According to DFT-PBEsol, tetragonal C2Hf3N (I4/mmm) has a length of lattice vector a of 3.235 Å and a cell parameter along the c axis of 13.73 Å. At the DFT (r2SCAN) level, monoclinic AsSSe2Tl3(0 1 0) surface (Cm) (14.4 Å thick film) shows an electron affinity (EA) of 3.44 eV. According to PET-OMat-S (machine-learned potential), Se replacing Te in tetragonal ordered Mg0.5Cd0.5Te (P-4m2) (substituted fraction x = 1/16) has a substitutional energy of -0.45 eV. At the DFT (r2SCAN) level, ilmenite-type NaNbO3(10-11) surface (4.5 Å thick film) shows an electron affinity (EA) of 2.49 eV. At the r2SCAN+D3(BJ) level, In substituting for Zr in HfZrSe3Te (Pm) (1 in 4) shows a substitutional energy of 3.51 eV. According to DFT (r2SCAN), Ga replacing Si (site 6 of 6) in monoclinic CSi (Cm) (substituted fraction x = 1/12) (remark: doubtful: the moment doesn't fit the electron count, so bands are partly filled on this k-mesh) has a total magnetic moment per cell of 0.541 Bohr magnetons and a max. atomic spin moment ms of 0.088 Bohr magnetons. According to MACE-MPA-0+D3(BJ) (machine-learned potential), monoclinic N2OSiTi (Cc) (remark: doubtful: it relaxed to a cell whose proportions differ from the given one's by over 8%) has a V/N of 13.4 Å3/atom. At the DFT-PBE level, neutral H at an interstitial site in thortveitite-type As2Mg2O7 (simulation box of 33 atoms) shows a total magnetic moment per cell of 1 Bohr magnetons and a max. atomic spin moment ms of 0.312 Bohr magnetons.